DFT results

Q: What does r²SCAN+rVV10 give for rock-salt NdSb (100) on a cubic InP (110) substrate?
A: The shortest nearest-neighbor distance across the interface is 2.63 Å and the interface dipole Δ is -0.551 eV.